Simulation summary

tin sesquiselenide(010) slab (Pnma, No. 62), film thickness 6.0 Å
functional: DFT (LDA)
remark: doubtful: the cells may differ in a second way, such as a distortion that only some of them made, so their differences needn't come from the stated change
EA: 4.60 eV